DFT results

La8Ir3PtTe4 (R-3m)
functional: r2SCAN+rVV10
V_zz at the Ir nucleus: -7.88 ×10²¹ V/m²
EFG asymmetry parameter η at the Ir site: 0.04
size of the Ir NMR quadrupolar coupling C_Q: 155 MHz
highest-frequency Ir NQR line: 77.7 MHz
V_zz at the Pt nucleus: -6.77 ×10²¹ V/m²
EFG asymmetry parameter η at the Pt site: 0.00

CaMg5Bi4 (P-3m1)
functional: r2SCAN+rVV10 and r2SCAN
hole-polaron mass m_pol: 0.20 m_e

amorphous Si3N4, Ru on Si's site, mean over sites
functional: HSE06
remark: this method failed its lab check in oxides; a learned potential made the glass
effective correlation energy U for charge state 0: 1.19 eV
effective correlation energy U for charge state -1: 0.93 eV

RbAg2IrCl6 (R-3), iridium-193 Mössbauer spectra
functional: r2SCAN+rVV10
quadrupole splitting ΔE_Q of Ir: 0.10 mm/s
V_zz at the Ir nucleus: 0.66 ×10²¹ V/m²
EFG asymmetry parameter η at the Ir site: 0.00

monoclinic RbTaO3 (C2/m), V on Ta's site, site 4i at 0.26 0 0.7, in the growth that favours it most
functional: r2SCAN with HSE06 band edges
E_f(q = +1, E_F = E_VBM): -0.02 eV
E_f(q = 0, E_F = E_VBM): 1.02 eV

In2WO6 (P42/mnm)
functional: r2SCAN with spin–orbit coupling
intrinsic conductivity normalised by the relaxation time τ at 900 K: 2e-05 ×10¹⁸ per Ω m s

CoPt (C2/m)
functional: r2SCAN
V_zz at the Pt nucleus: 6.88 ×10²¹ V/m²
EFG asymmetry parameter η at the Pt site: 0.57

Rb8Br4Cl3 (C2/m)
functional: r2SCAN+rVV10
electron band mass: 0.89 m_e

Ba5Nb2O10 (Cmc21), electrons
functional: HSE06 with spin–orbit coupling
maximum PF/τ at 300 K: 4.2 ×10¹⁰ W/(m K² s)
maximum PF/τ at 600 K: 11 ×10¹⁰ W/(m K² s)
maximum PF/τ at 900 K: 16 ×10¹⁰ W/(m K² s)

clinopyroxene CaMgSi2O6, V_{Mg}
functional: HSE06
remark: further charges may be stable
(2+/0) charge transition level above the VBM: 0.99 eV
(2+/0) charge transition level below the CBM: 6.02 eV
(0/2−) charge transition level above the VBM: 1.64 eV
(0/2−) charge transition level below the CBM: 5.37 eV

Mg2MnPd6 (P42/mnm)
functional: r2SCAN with spin–orbit coupling
magnetic anisotropy constant K: 0.055 MJ/m³
MCA energy: 0.047 meV per magnetic atom
magnetic anisotropy field H_K: 0.36 T
hardness parameter κ: 0.68
upper bound on (BH)_max: 29 kJ/m³

AgCrZrS4 (P2/m)
functional: r2SCAN with spin–orbit coupling
orbital moment of Cr with magnetisation in the [−0.03 0 1] direction: -0.018 μ_B
μ_orb of Cr (spins ∥ b): -0.019 μ_B